When one Ru atom adsorbed on two Ni monolayers grown pseudomorphically on Cu(111) is calculated with PBEsol (remark: not checked against measurements; the added element's arrangement is assumed), the lowest hopping diffusion barrier is 0.117 eV.
We ran HSE06 on V_O near the Al$_2$O$_3$/GaN(0001) interface (0.8 Å into the amorphous Al2O3 from interface 1, the Ga face, (0001), of GaN against Al2O3, total charge +2, reaction: H in the O vacancy + H on a nearby anion → the vacancy + H2) (remark: one path at one site in one model; not checked against measurements) and found that its activation barrier in the forward direction is 1.69 eV, its activation energy for the reverse reaction, E$_a$,r is 0.52 eV and its reaction energy (negative = exothermic) is 1.17 eV.
We ran r2SCAN on Se replacing Si at a stacking fault with (110) fault plane in tungsten disilicide (I4/mmm, No. 139) (with a shift of 1/4[1-11]) (remark: not checked against measurements) and found that its segregation energy at the site closest to the fault plane (negative = bound) is 0.455 eV and its segregation energy at the lowest-energy site near the fault (negative = bound) is 0.056 eV.
We ran HSE06 on Fe interstitial inside the layer of free-standing monolayer 2H-MoTe$_2$ (remark: a hybrid suits the metal reservoir poorly; not checked against measurements) and found that its neutral defect formation energy referenced to bcc Fe is 1.42 eV.
We ran HISS on interstitial O near the interface of amorphous HfO2 on amorphous SiO2 (1.8 Å into the amorphous HfO2 from interface 2, bonded to 4 Hf at charge +2, bonded to 2 Hf + 1 Si at charge -2) (remark: one site in one model; includes a wider rearrangement of the stack; the defect moves or rebonds away from this site; not converged with the cell's size; the same calculation in HSE06 missed its lab check) and found that its (+2/0) charge transition level above the VBM of amorphous HfO$_2$ is 1.77 eV.
When SiGe (F-43m) with P on 6.25% of the Ge sites (1.5×10²¹ cm⁻³) (ordered alloy, periodic array of neutral dopants, at the undoped r2SCAN lattice, no spin-orbit coupling) is calculated with HSE06 on r²SCAN geometries (remark: this method missed its lab check; the sampled k-points may miss some valleys), the Fermi energy referenced to the VBM is 1.427 eV, the electron optical effective mass is 0.383 m₀ and the unscreened plasma energy ħω_p is 2.30 eV.
When an atomic H adsorbate on the Si-terminated HfSi(210) slab (bulk lattice parameters b < c < a) is calculated with rev-vdW-DF2 (remark: this method missed its lab check), the formation energy with H$_2$(g) as the reference state is -0.23 eV.
We ran HSE06 (partly with r²SCAN force constants) + T-matrix and Boltzmann transport on interstitial Li in C (Fd-3m) (charge +1, no free-carrier scattering) (remark: the same calculation in r2SCAN missed its lab check on dopants that give free carriers; from a small supercell, whose images affect the defect strongly) and found that its threshold defect concentration (10% decrease in lattice thermal conductivity κ$_{lat}$, 300 K) is 8.7e+18 per cm³ and its threshold defect concentration (50% decrease in lattice thermal conductivity κ$_{lat}$, 300 K) is 1.7e+20 per cm³.
When the step Ru(C$_2$H$_5$)Cl(CO)$_3$* + H* → RuCl(CO)$_3$* + C$_2$H$_6$* on RuAl(100) with Al termination is calculated with rev-vdW-DF2 (remark: a much lower path may exist), the breaking Ru-C bond distance at the TS is 2.35 Å, the carbon-hydrogen distance in the activated complex (bond being formed) is 1.56 Å, the magnitude of the imaginary frequency at the transition state in the rigid-slab approximation is 854 cm^-1, the net adsorbate charge at the transition state from Bader analysis is -2.88 e and the ZPE correction to E$_a$,fwd is -0.03 eV.
When single gold adatom on suspended monolayer GaS without defects is calculated with r²SCAN+rVV10 (remark: this method missed its lab check), the −ΔE$_{ads}$ at the most stable site, relative to the free atom is 1.51 eV, the relative energy of the permeation transition state (reference: isolated atom) is 0.16 eV, the formation energy at the most stable site, referenced to bulk Au is 2.31 eV and the ΔE$_{TS}$ for passing through the sheet (ref. bulk Au) is 3.97 eV.
When the dissociation of adsorbed CH$_2$C(O)O into adsorbed CHC(O)O and H on Rh(111) is calculated with optB88-vdW//rev-vdW-DF2 (remark: the same calculation in rev-vdW-DF2 missed its lab check), the activation barrier relative to the adsorbed reactant is 0.88 eV.
When the reaction HfCp2Me2 → HfC12H16* (in which its Hf-C bond parts; HfCp2Me2 = bis(cyclopentadienyl)dimethylhafnium) on a-MoO$_3$ with 4.1 OH/nm² (Mo native oxide model) (1.46 nm² cell) is calculated with rev-vdW-DF2//r²SCAN+rVV10 (remark: not checked against measurements; one patch of a glass that a learned potential made), the ΔE$_{rxn}$ (separated reactants → adsorbed products) is -3.12 eV.
When a Ga atom (neighbours O at 1.83, 1.87, 1.90 and 1.91 Å; nearest metal Ga at 2.91 Å; 1.85 Å from the defect) at an O vacancy (charge +1; the missing O was bonded to 3 Ga; nearest metals Ga at 1.7 Å, Ga at 1.9 Å, Ga at 2.1 Å, Ga at 2.8 Å and Zn at 3.1 Å) in a-GaZnO (Ga:Zn = 5:1) is calculated with HSE06 on r²SCAN geometries (remark: not checked against measurements; a learned potential made the glass; this method's Ga and In couplings were 30 to 70% too small in two measured radicals; the isotropic part lacks core polarization; this form is never the stable one in HSE06), the isotropic average Tr(A)/3 of the ⁶⁹Ga hyperfine tensor is 208 MHz, the ⁶⁹Ga principal hyperfine coupling (smallest in magnitude) is 186 MHz, the principal ⁶⁹Ga hyperfine coupling constant of intermediate magnitude is 189 MHz and the ⁶⁹Ga HFC tensor principal value of greatest magnitude is 248 MHz.
When silicon-doped ZrO$_2$, monoclinic P21/c polymorph, 6.25% cation-site doping (clamped to the polar phase's (111) plane at -1% biaxial strain, in its own lowest orientation, one quasi-random Zr30Si2O64 cell) is calculated with HSE06 on r²SCAN+rVV10 geometries (remark: not checked against measurements; the monoclinic phase is strongly distorted), the relative energy (polar Pca2_1 film = 0) is -12.7 meV per formula unit.
When the Ge$_{\mathrm{Si}}$ defect in β-silicon nitride is calculated with r2SCAN, the nearest-neighbour distance d$_{NN}$ of Ge (neighbour: N), charge -2 is 1.95 Å and the off-center displacement of Ge (charge state -2) is 1.63 Å.
We ran ωB97M-V/SMD//B3LYP-D4 with no outer waters on [MoOF$_3$(HF)(H$_2$O)](aq) (distorted octahedral, doublet) and found that its lowest Mo–F bond order (Wiberg) is 0.60, its maximum Mo–F Wiberg bond index is 0.62, its Wiberg bond order from Mo to HF is 0.07, its Wiberg bond order between Mo and the oxo ligand is 2.00 and its Mo–OH₂ bond order (Wiberg) is 0.36.
When atomic fluorine incorporated interstitially just below the (111)-oriented Al surface (2.0 F atoms/nm², most stable site up to 2.15 Å deep) is calculated with rev-vdW-DF2, the lowest of three vibrational eigenfrequencies with only the F atom free to move is 157 cm^-1, the frequency ν of the second stiffest of the three localized F modes with the host held fixed is 169 cm^-1 and the F vibrational frequency (highest of three modes, frozen lattice) is 177 cm^-1.
We ran ωB97M-V/SMD//B3LYP-D4 with no outer waters on the aqueous equilibrium [TaO(OH)3(H2O)2] + C4H4O4 ⇌ [Ta(C4H2O4)(OH)3(H2O)] + 2 H2O (ligand, in any protonation state: maleate) (remark: not checked against measurements, and ωB97M-V/SMD's mean absolute error on binding constants is 8.1 log units) and found that its log K value for the reaction at 25 °C is 6.6 and its standard reaction free energy ΔG° at 25 °C is -37.6 kJ mol⁻¹.
When a peroxo species hosting self-trapped holes (charge state +2) in amorphous In-Ga-Zn-O (cation composition 1:4:1) (on atoms within a few Å of an O site at the top of the valence band, originally bonded to Ga at 1.90 Å, Zn at 1.91 Å, Zn at 1.98 Å, Fermi level at the conduction band minimum, against the perfect film) is calculated with HSE06 (remark: a learned potential made the glass; not checked against measurements, and a related check on crystals missed; one site in one model; includes a lasting rearrangement of the glass), the formation energy in charge state +2 is 4.72 eV.
When an Sc_Al–O_N complex at the 180° domain wall lying in the (21$\bar{3}$0) plane of wurtzite AlN (an IDB* with a kink every 2½ cells, whose step moves those kinks, charge +1, defect at (0.333, 0.667, 0) and (-0.333, 0.333, 0) of the non-polar parent's cell, one defect per 82 Å² of wall) is calculated with r²SCAN on r²SCAN+rVV10 geometries (remark: not checked against measurements; uncorrected for its images' field, which can attract the wall), the overall energy barrier for the domain wall to pass the defect, easier direction is 1.263 eV and the E$_a$ for domain-wall motion past the defect (overall, hard direction) is 1.264 eV.
When the reaction Al(CH3CH(CH2)CH3)2(Me-amd)* → Al(CH3CH(CH2)CH3)2* + Me-amd* on Al-terminated θ-CuAl2(001) (Me-amd: N,N'-dimethylacetamidinate) is calculated with harmonic transition-state theory on rev-vdW-DF2 (remark: this method missed its lab check on barriers; the path may rise further; only an estimate, as no saddle converged), the lg(k$_{fwd}$/s⁻¹) at 200 °C is 3.0, the lg(k$_{fwd}$/s⁻¹) at 300 °C is 4.7, the lg(k$_{fwd}$/s⁻¹) at 400 °C is 6.0, the log10 k$_b$ (s⁻¹ per site, unit coverages) at 300 °C is 3.5 and the log10 of the reaction probability per incident gas molecule at 300 °C is -0.9.
We ran LAK on r²SCAN geometries on a Ga atom (bonded to 4 O; 3.46 Å from the defect) at interstitial H (charge +1; as a hydroxyl; nearest metals Zn at 2.4 Å, Zn at 2.4 Å, In at 2.7 Å, In at 3.4 Å and Ga at 3.5 Å) in amorphous In-Ga-Zn oxide (In:Ga:Zn = 2:2:1) (remark: such values missed their lab check; a learned potential made the glass) and found that its nuclear quadrupole coupling constant C_Q of ⁷¹Ga is -21.4 MHz.
When a C atom (bonded to H, 2 C and Mg; C-C 1.42 Å, C-Mg 2.32 Å; one of 4 alike) of gaseous bis(ethylcyclopentadienyl)magnesium (Mg(EtCp)2) (isolated molecule) is calculated with r²SCAN ΔSCF on r²SCAN+rVV10 geometries (remark: its lab check passed, but lacked some of these elements), the C 1s binding energy (referenced to the vacuum level, calibrated to one measured line) is 289.63 eV, the XPS chemical shift of C 1s vs. C bonded to 4 H in CH$_4$(g) is -1.21 eV, the C 1s binding-energy shift excluding final-state relaxation, relative to C coordinated to 4 H in gaseous CH$_4$ is 0.36 eV and the final-state relaxation contribution to the C 1s chemical shift from carbon bonded to 4 hydrogen atoms in the free CH$_4$ molecule is -1.57 eV.
When the reaction Ru(EtCp)2 → Ru(EtCp)* + EtCp* (Ru(EtCp)2 = bis(ethylcyclopentadienyl)ruthenium) at a full inhibitor layer of acetylacetone (enol) (bound by Hacac → C5H7O2* + ½ H2; 2.7 per nm²) on bare W(110) surface (1.48 nm² cell) is calculated with optB88-vdW//r²SCAN+rVV10 (remark: not checked against measurements; a structure isn't fully relaxed; from a constrained structure, not a true saddle; the inhibitors move aside, over an unknown barrier), the ΔE$_{TS}$ (vs. separated reactants) is 4.53 eV, the energy barrier with respect to the adsorbed state is 5.49 eV and the inhibitor-induced shift in transition-state energy (inhibited minus uninhibited surface, each at its best site) is 7.29 eV.
When a Mo atom (bonded to 6 F, and to O of the surface) of intact adsorbed MoF6 on amorphous InGaZnO$_4$ with 6.9 OH groups/nm² (coverage 0.86 per nm²) is calculated with PBEsol ΔSCF on r²SCAN+rVV10 geometries (remark: its lab check passed, but had no case like this; one small patch, and a learned potential made the glass; the surface is metastable, as it has a lower form; its calibration, in a metal, may not carry over; at best metastable, as a reacted form is lower; a bond of the surface opens; less sure, as electrons probably drifted into a level that the hole pulls down; functionals disagree widely; less sure for a transition metal in a compound), the E$_B$(Mo 3d5/2) (adsorbate-free surface E$_{vac}$ = 0, calibrated to one experimental line) is 238.20 eV.
We ran CCSD(T)//PBE0-D3(BJ) on the gas-phase reaction Se(iPr)Cl → SeCl + iPr and found that its bond dissociation enthalpy, ΔH_298 is 258.2 kJ mol⁻¹.
We ran r²SCAN+rVV10 on the reaction O-H* + TiCl4 → O-TiCl3* + HCl on Cu$_2$O(100) with a bridging OH density of 5.6 nm⁻², as a model of the native oxide on Cu (1.43 nm² cell) (remark: this method missed its lab check on barriers; includes a rearrangement of the surface) and found that its energy barrier with respect to the adsorbed state is 0.57 eV.
We ran PBEsol ΔSCF on r²SCAN+rVV10 geometries on a C atom (in C2H5Zn; bonded to 3 H and C) of reacted ZnEt2 (split into C2H5Zn (on Ni and Si) and C2H5 (on Si)) on bare Pnma-NiSi(010) (shortest cell edge along b) (coverage 0.44 per nm²) (remark: not checked against measurements; the thin slab distorts; the surface is metastable, as it has a lower form; other products may be lower) and found that its shift in carbon 1s binding energy from that of C bonded to 3 H and C in diethylzinc (DEZ) vapor, once the pre-adsorption surface work function is added is -1.46 eV.
We ran rev-vdW-DF2//r²SCAN+rVV10 on the reaction RuO4 → RuO3* + O* at a full inhibitor layer of bis(dimethylamino)dimethylsilane (bound by SiMe2(NMe2)2 → SiC6H17N2* + ½ H2; 1.9 per nm²) on bare Ru(0001) surface (1.57 nm² cell) (remark: not checked against measurements; from a constrained structure, not a true saddle; the inhibitors move aside, over an unknown barrier) and found that its ΔE$_{TS}$ (vs. separated reactants) is -3.61 eV and its inhibitor-induced shift in transition-state energy (inhibited minus uninhibited surface, each at its best site) is 0.93 eV.
We ran PBEsol on r²SCAN geometries on Ta-site Al in amorphous Ta$_{36}$Si$_{14}$N$_{50}$ (mean over sites) (remark: not checked against measurements; a learned potential made the glass; some hops don't start from their lowest state; only 1 site gave a value; sites were chosen for an easy hop of the host's atom) and found that its solute–vacancy binding energy for an adjacent Ta vacancy (positive = attraction) is -0.34 eV, its E$_m$ into a neighbouring V_Ta is 0.26 eV and its ΔQ relative to Ta self-diffusion (ΔE$_m$ − E$_b$, vacancy mechanism, E$_b$ > 0 for attraction) is -0.39 eV.
We ran PBEsol ΔSCF on r²SCAN+rVV10 geometries on an S atom (in a molecule with no bond to the surface; bonded to H and C; accepting an H bond from O) of intact adsorbed PhSH on SiO$_2$(101) (α-cristobalite, single SiOH: 4.9 nm⁻²) (coverage 0.61 per nm²) (remark: its lab check passed, but had no case like this) and found that its E$_B$(S 2p3/2) (adsorbate-free surface E$_{vac}$ = 0, calibrated to one experimental line) is 169.23 eV.
We ran r²SCAN+rVV10 on r²SCAN geometries on one impact of a neutral 5 eV Cl atom on Cl-terminated Si(100)-(2×1) (one Cl per dimer atom) (incident along the normal, aimed at a point 0.1 Å from the highest Si atom, on a line that passes 0.75 Å from Cl 1.9 Å above the top and 0.10 Å from Si at the top, slab at 0 K, at the moment of the greatest force on the projectile) (remark: not checked against measurements; one trajectory, not a mean) and found that its E$_{pot}$ relative to the resting slab plus the isolated projectile is 2.18 eV.